Computed values

According to AM05, MgZnTe2 (space group P-4m2) (+1.5% biaxial strain in the (100) plane) has an energy difference ΔE with respect to the unstrained lattice of 3.319 meV atom⁻¹ and an avg. in-plane stress (+ = tension) of 1.064 GPa. According to r2SCAN, Cs4TlI4Cl (space group I4) (+1.6% [100] uniaxial strain) has an energy difference ΔE with respect to the unstrained lattice of 0.640 meV atom⁻¹ and a uniaxial normal stress (compression negative) of 0.240 GPa. At the EAM (force field) level, Au3Ag2 (space group C2/m) ((001) in-plane biaxial strain of +1.2%) shows an energy difference ΔE with respect to the unstrained lattice of 1.683 meV atom⁻¹ and an avg. in-plane stress (+ = tension) of 1.279 GPa. At the r2SCAN level, CsNaOsO4 (space group I-4) (-1.5% (100) biaxial strain, out-of-plane dimension fixed) shows an energy difference ΔE with respect to the unstrained lattice of 1.370 meV atom⁻¹ and an avg. in-plane stress (+ = tension) of -0.645 GPa.